Simulation summary

When NbMnRuZn (space group F-43m) is calculated with r²SCAN, the Bader volume averaged over Nb sites is 14.2 Å^3, the Bader volume averaged over Mn sites is 12.5 Å^3, the Bader volume averaged over Ru sites is 18.9 Å^3 and the Bader volume averaged over Zn sites is 12.8 Å^3.